Computed values

Calculations on CaSn2Bi (P4/mmm) with PBEsol+D3(BJ) (remark: doubtful: it includes the strain energy of another functional's geometry) yield a ΔH_f of -0.51 eV/atom. With SCAN, we obtain for MgScSe₂ (R3̄m) a ΔH_f of -1.53 eV/atom. With N12, we obtain for Ti₆Ga₂O (P3̄m1) a ΔH_f of -0.95 eV/atom. With HSE, we obtain for ordered Hf₀.₅Zr₀.₅PtGa₂ (Amm2) a ΔH_f of -0.89 eV/atom.